Calculated properties

compound	symmetry	functional	remark	result
CuNi2Ru	P4/mmm	MACE-MPA-0 (machine-learned potential)	-	lowest ω_opt(Γ) (< 0 if imaginary) 122.6 1/cm
Sn4CuAuPd2	P-3m1	PBEsol	-	lowest ω_opt(Γ) (< 0 if imaginary) 58.78 1/cm
TiZr2S4Se2	Cm	r2SCAN+D3(BJ)	-	lowest ω_opt(Γ) (< 0 if imaginary) 59.25 1/cm
Ni7Fe5	C2/m	r²SCAN	-	lowest ω_opt(Γ) (< 0 if imaginary) 133.4 1/cm
MgY2S3	P-3m1	PET-OMAD-S (machine-learned potential)	-	lowest ω_opt(Γ) (< 0 if imaginary) 126.0 1/cm
VNbO5	P4/nmm	SevenNet-l3i5+D3(BJ) (machine-learned potential)	-	lowest ω_opt(Γ) (< 0 if imaginary) -41.34 1/cm
Ag3PTe4	Pmn2_1	PBEsol	-	lowest ω_opt(Γ) (< 0 if imaginary) 20.14 1/cm
PtFe5	R-3m	PBEsol	not the ground state	lowest ω_opt(Γ) (< 0 if imaginary) 71.76 1/cm
Cu2ScY	P4/mmm	PBEsol	-	lowest ω_opt(Γ) (< 0 if imaginary) 103.4 1/cm
In3P2As	Cc	PBEsol	-	lowest ω_opt(Γ) (< 0 if imaginary) 46.95 1/cm
NiPdGeSi	Pmn2_1	PBEsol	-	lowest ω_opt(Γ) (< 0 if imaginary) 100.4 1/cm
Ni5SiSe2	I4/mmm	rVV10	-	lowest ω_opt(Γ) (< 0 if imaginary) 87.02 1/cm
Co9NbTa2	R-3m	MACE-MPA-0 (machine-learned potential)	-	lowest ω_opt(Γ) (< 0 if imaginary) 87.32 1/cm
Gd2Ge2O7	C2/m	rigid-ion Morse (force field)	-	lowest ω_opt(Γ) (< 0 if imaginary) 98.91 1/cm
NiNbO4	I41md	MACE-MPA-0 (machine-learned potential)	-	lowest ω_opt(Γ) (< 0 if imaginary) -78.74 1/cm
Fe2LaPN	Cmcm	SevenNet-l3i5 (machine-learned potential)	-	lowest ω_opt(Γ) (< 0 if imaginary) 94.83 1/cm
Ni2Pt3Co3	Immm	PBEsol	-	lowest ω_opt(Γ) (< 0 if imaginary) 99.12 1/cm
Ca2Pd6Sb3	P-62m	PET-OMat-S (machine-learned potential)	-	lowest ω_opt(Γ) (< 0 if imaginary) 52.63 1/cm
BaMgAsH	P4/nmm	PBEsol	-	lowest ω_opt(Γ) (< 0 if imaginary) 74.71 1/cm; mean high-frequency relative permittivity 7.824; static refractive index n(0) averaged over directions 2.797
W2P3	C2/m	PBEsol	-	lowest ω_opt(Γ) (< 0 if imaginary) 121.2 1/cm
Mo2Ni	I4/mcm	EAM (force field)	-	lowest ω_opt(Γ) (< 0 if imaginary) 152.0 1/cm
Ti6CoS2	P-62m	PBEsol	-	lowest ω_opt(Γ) (< 0 if imaginary) 151.8 1/cm
ZrRuAl	Cmcm	PBEsol	-	lowest ω_opt(Γ) (< 0 if imaginary) 140.5 1/cm
Co5Hf4Y	P4/mmm	MACE-MPA-0 (machine-learned potential)	-	lowest ω_opt(Γ) (< 0 if imaginary) 36.01 1/cm
Nb2Ta9	C2/m	PBEsol	-	lowest ω_opt(Γ) (< 0 if imaginary) 64.14 1/cm
Ti3GaC	C2/m	PBEsol	-	lowest ω_opt(Γ) (< 0 if imaginary) 123.8 1/cm
VCu2S4	P-42m	rVV10	-	lowest ω_opt(Γ) (< 0 if imaginary) 75.30 1/cm
Hg2CuBS4	I-4	PBEsol	-	lowest ω_opt(Γ) (< 0 if imaginary) 34.92 1/cm
NiPtTa4	P4/mcc	PET-OMat-S (machine-learned potential)	-	lowest ω_opt(Γ) (< 0 if imaginary) 81.66 1/cm
Sr4SbBr5	C2/m	PBEsol	-	lowest ω_opt(Γ) (< 0 if imaginary) 27.02 1/cm
Sn4GeSSe9	Cm	rVV10	-	lowest ω_opt(Γ) (< 0 if imaginary) 32.34 1/cm
FeHf4Si	P4/mcc	PBEsol	-	lowest ω_opt(Γ) (< 0 if imaginary) 63.70 1/cm